First-principles data

1. tetragonal Ag2 Ge1 Mn1 S4 (I$\bar{4}$2m, No. 121): r2SCAN electrons per atom (filled shells, Ge 4p) 2.1, electrons per atom (filled shells, S 3p) 4.8, band centre from the valence band top (filled shells, S 3p) -3.22 eV
2. triclinic Li2 Mn1 Np1 O6 (P1, No. 1): r2SCAN+U field gradient Vzz (Mn) 2.87 ×10²¹ V/m², field gradient's asymmetry (Mn) 0.01, quadrupole coupling size (Mn) 22.9 MHz, highest NQR line (Mn) 6.87 MHz
3. trigonal Ag2 Hf1 Sc1 Sn2 (P3m1, No. 156): r2SCAN quadrupole coupling size (Hf) 1256 MHz, highest NQR line (Hf) 269 MHz
4. Pu2MnSi2 (C2/m): r2SCAN sizes of spin moments (with spin-orbit coupling, Mn) 3.58 μB, net spin moment (with spin-orbit coupling) 7.13 μB per formula unit
5. tetragonal Ir3 Pt1 Si4 Sr2 (P$\bar{4}$m2, No. 115): r2SCAN unscreened plasma energy of free electrons 3.91 eV, least unscreened plasma energy over polarisations 2.19 eV, lowest plasmon 16.99 eV, plasmonic quality −ε1/ε2 at 633 nm 0.80, sunlight absorbed by an opaque piece 38 %, daylight through a 10 nm film 40 %
6. monoclinic Ga1 Te4 Zr2 (P2/m, No. 10): r2SCAN+rVV10 colour CIELAB (L*) 61, colour CIELAB (a*) 8, colour CIELAB (b*) -1, colour CIELAB (C*) 8
7. FeRh4ZnIn2 (P4/mmm): r2SCAN elastic constant (C11) 304 GPa, elastic constant (C12) 112 GPa, elastic constant (C13) 148 GPa, elastic constant (C33) 266 GPa, elastic constant (C44) 96.0 GPa, elastic constant (C66) 58.3 GPa
8. monoclinic Ag2 Br4 F2 Ir1 (C2/m, No. 12): r2SCAN+rVV10 site moments (Ir) 0.39 μB, site moments (Br) 0.04 μB, site moments (F) 0.08 μB
9. monoclinic Be1 F5 Mo1 (C2/c, No. 15): r2SCAN+U shifted to the HSE06 gap refractive index at long wavelengths 1.51, electronic permittivity 2.29, refractive index at 589 nm 1.53, birefringence at long wavelengths 0.035, birefringence at 589 nm 0.041, Abbe number 54
10. Au4Sn2Bi3 (C2/m): r2SCAN+rVV10 calculated band gap 0.00 eV
11. ZrTi2B6 (P6/mmm): r2SCAN permittivity at 633 nm (ε1) 0.45, permittivity at 633 nm (ε2) 23
12. trigonal O6 Pd1 Sr1 Te1 (P312, No. 149): r2SCAN bulk modulus 105 GPa